Calculated properties

compound, symmetry, theory, remark, result
Al₃GaAsSb₃, P3m1, MACE-MPA-0 (machine-learned potential), -, lowest zone-centre optic mode frequency (negative when imaginary) 43.34 cm-1
Ga4B2PSb5, P3m1, MACE-MPA-0 (machine-learned potential), without LO-TO splitting, top zone-centre optical mode 498 cm-1
K₂Cs₂OCl₂, I4/mmm, PBEsol, -, K_0 16 GPa
CdHg2ZnTe4, P-4m2, LDA, -, atomic volume 31.6 Å^3/atom